Compound  Space group  System  Theory  Remark  Integrated spin magnetization in the atom's Voronoi volume [electrons]
diamond cubic silicon  -  interstitial Ru, charge -1, spin 1/2, about D2d symmetry, nucleus: Si with 4 Si at 2.36 Å, 6.09 Å from the atom with the most spin, mean of 8 alike  DD-PBE0 on HSE06 geometries  -  0.001
4H-silicon carbide  -  interstitial Ti, 4H polytype, charge +2, spin 1, about C3v symmetry, nucleus: Si with 4 C at 1.88 Å, 3.95 Å from the atom with the most spin, mean of 3 alike  PBEsol on HSE06 geometries  -  0.014
monoclinic HfO2  P21/c  interstitial F next to interstitial H, charge -1, spin 1/2, about C1 symmetry, nucleus: Hf with 7 O at 2.04 to 2.25 Å, 3.52 Å from the atom with the most spin  DD-PBE0 on HSE06 geometries  this charge is never the stable one  0.013